Task: estimate the r²SCAN result for the (100) surface of YMoO3 (space group Pnma) (11.8 Å film) (remark: not the ground state).
Answer: electron affinity 2.96 eV

Task: estimate the OFR2 result for AgGeS2Se (space group #12).
Answer: density of states within about 0.2 eV of the Fermi energy 0.603 states/eV per atom

Task: estimate the HSE06 result for HgZn2SeTe2 (space group P3m1).
Answer: computed maximum bandgap in the neighbourhood of the Fermi energy 0.468 eV and computed energy gap between occupied and unoccupied states 0.468 eV

Task: estimate the LDA result for Cl2I2Na2Sn (space group #65).
Answer: ΔH_f -1.41 eV atom⁻¹